Relaxed structures from a DFT study of the reaction Pt(CH2CHCH2)2* → Pt(CH2CHCH2)* + CH2CHCH2* on Si-terminated PtSi(011) (axes b < a < c) precovered with 5.7 Cl per nm²

They can include metastable forms and reference structures, such as a clean host or a free molecule. Learned potentials proposed many of the starting structures, and made any amorphous part.

A slab (Cl9Pt48Si48), relaxed in rev-vdW-DF2 with the first 48 atoms held:
105
Lattice="13.2958 0 0 -5.9615 11.8844 0 0 0 27.5" pbc="T T F"
Si 6.135 1.099 6
Si 12.101 1.52 6
Si 1.321 4.07 6
Si 7.286 4.491 6
Si -3.494 7.041 6
Si 2.472 7.462 6
Si 4.988 10.012 6
Si -2.342 10.433 6
Pt 3.877 0.831 6.859
Pt 8.06 2.352 6.859
Pt -0.938 3.802 6.859
Pt 3.245 5.323 6.859
Pt 7.544 6.773 6.859
Pt -1.569 8.294 6.859
Pt 2.729 9.744 6.859
Pt 6.912 11.265 6.859
Pt 10.164 0.376 7.21
Pt 1.167 1.826 7.21
Pt 5.35 3.347 7.21
Pt 9.648 4.797 7.21
Pt 0.535 6.318 7.21
Pt 4.834 7.768 7.21
Pt -4.279 9.289 7.21
Pt 0.019 10.739 7.21
Si 7.906 0.108 8.069
Si 10.422 2.658 8.069
Si 3.091 3.079 8.069
Si 5.607 5.629 8.069
Si -1.723 6.051 8.069
Si 0.793 8.601 8.069
Si 6.758 9.022 8.069
Si -4.021 11.572 8.069
Si 4.608 0.151 9.099
Si 7.124 2.701 9.099
Si -0.206 3.122 9.099
Si 2.31 5.672 9.099
Si 8.275 6.093 9.099
Si -2.505 8.643 9.099
Si 3.461 9.065 9.099
Si 5.977 11.615 9.099
Pt 0.567 0.984 9.958
Pt 4.866 2.433 9.958
Pt 9.049 3.955 9.958
Pt 0.051 5.405 9.958
Pt 4.234 6.926 9.958
Pt 8.533 8.376 9.958
Pt -0.58 9.897 9.958
Pt 3.719 11.347 9.958
Pt 6.944 0.466 10.307
Pt 11.177 1.955 10.262
Pt 2.126 3.44 10.276
Pt 6.367 4.925 10.263
Pt -2.674 6.425 10.29
Pt 1.542 7.912 10.258
Pt 5.789 9.383 10.27
Pt -3.275 10.865 10.259
Si 2.855 1.294 11.07
Si 8.941 1.644 11.092
Si -1.957 4.267 11.081
Si 4.127 4.617 11.078
Si 6.529 7.236 11.08
Si -0.699 7.612 11.136
Si 1.698 10.201 11.106
Si 7.782 10.558 11.081
Si -1.604 10.124 12.225
Si -0.453 1.205 12.294
Si 5.534 1.622 12.286
Si 8.044 4.191 12.286
Si 0.718 4.538 12.27
Si 3.224 7.144 12.259
Si 9.215 7.565 12.297
Si 4.394 10.538 12.293
Pt 0.859 6.813 12.895
Pt -3.94 9.871 13.045
Pt 10.5 0.967 13.052
Pt 1.549 2.371 13.07
Pt 5.702 3.932 13.063
Pt 10.038 5.38 13.078
Pt 5.218 8.319 13.057
Pt 0.357 11.283 13.134
Pt 3.576 0.422 13.154
Pt 7.829 1.906 13.178
Pt -1.245 3.388 13.166
Pt 3.031 4.847 13.169
Pt 7.249 6.362 13.171
Pt 2.465 9.369 13.158
Pt 6.687 10.799 13.177
Pt -1.767 7.902 13.283
Si 1.301 0.145 14.113
Si 3.811 2.709 14.112
Si 9.785 3.136 14.111
Si -0.997 5.724 14.101
Si 4.968 6.091 14.104
Si 7.476 8.653 14.113
Si 2.632 11.643 14.114
Si -0.32 9.425 14.523
Cl 1.347 8.501 15.55
Cl 0.951 0.318 16.138
Cl 4.173 2.429 16.123
Cl 9.391 3.35 16.125
Cl -0.56 5.386 16.092
Cl 4.555 6.3 16.118
Cl 7.837 8.388 16.127
Cl 3.04 11.477 16.131
Cl -1.406 10.113 16.16
